According to PBEsol, a neutral Ge monovacancy in WGeSi [Cmmm] (36-atom supercell, referenced to the pure elements) has a formation energy of 1.48 eV.
According to HSE06@PBE, ordered KCl0.5Br0.5(10-10) [R-3m] (6.4 Å thick layer) has a theoretical smallest direct gap of 4.678 eV.
According to PBEsol, the (101) surface of Th2Cu [I4/mcm] (6.7 Å film) has a surface energy of 1.42 J/m².
According to PET-OMat-S (machine-learned potential), MnCoP [P-62m] has a formation energy of -0.64 eV per atom.
According to PBEsol, Pb3GeSn2(010) [Imm2] (13.9 Å thick layer) has a surface energy of 0.52 J/m².
At the SevenNet-0 (machine-learned potential) level, ordered Sn0.5Si0.5O2 [P2] shows a volume of 16.5 Å³ per atom.
According to revPBE+D3(BJ), a neutral H interstitial in wurtzite GaP [P63mc] (36-atom cell, Ga-rich) (remark: doubtful: it includes the strain energy of another functional's geometry) has a formation energy of 1.82 eV.
At the LAK level, ordered In0.5Al0.5N(11-20) [R3m] (8.3 Å thick layer) (remark: doubtful: it includes the strain energy of another functional's geometry) shows a surface energy of 1.50 J/m².
At the PBE level, hexagonal Na3Sb(10-10) (4.6 Å thick layer) shows an electron affinity of 2.41 eV. Measurements on Na3Sb (hexagonal, P63/mmc) find an electron affinity of 2.5 eV (n-type).
At the HSE06@PBE level, a 2D sheet of Sb2SSeTe [R3m] (2-layer) shows a theoretical band gap of 0.89 eV.
According to PW91, a neutral Sb vacancy (next to 4 Al) in GaAl2Sb3 [P3m1] (24-atom cell) has a theoretical gap between filled and empty levels of 0.000 eV.
According to PBE, a (001)-oriented film of VNi2 (about 8 Å thick, with silver in place of the outermost nickel) has a work function of 4.26 eV.
According to PBEsol, Bi2RuFeO6 [R3] has a formation energy of -1.15 eV per atom.
According to PBE, S substituting for N in Ti2AlN [P63/mmc] (1 in 8) (remark: doubtful: it includes the strain energy of another functional's geometry) has a substitution energy of 2.51 eV.
According to PBEsol, the (11-20) surface of InF3 [R-3c] (10.8 Å film) has a theoretical band gap of 2.97 eV. When bulk InF3 (R-3c) is measured, the band gap is 8.2 eV.
According to revPBE+D3(BJ), a sheet of BiSb5Se3Te6 [Cm] (1 layer) has an ionization potential of 4.85 eV.